Calculated properties

Task: estimate the HSE06 on r²SCAN+rVV10 geometries result for polar orthorhombic (Pca21) ZrO2 with Tm on 6.25% of the cation sites and compensating vacancies on 1.56% of the O sites (stress-free, one quasi-random Zr30Tm2O63 cell, uniform polarization reversal through the tetragonal structure) (remark: not checked against measurements).
Answer: switching barrier 30.3 meV per formula unit

Q: What does DFT-PBEsol give for Sc,Cl-codoped polar orthorhombic ZrO₂ (Pca2₁) with Sc on 3.12% of cation sites and Cl on 1.56% of anion sites (stress-free, one quasi-random Zr31ScO63Cl cell, lowest unconstrained path found for polarization reversal in 32 formula units) (remark: not checked against measurements; the saddle is unconfirmed)?
A: The switching barrier is 41.2 meV per formula unit.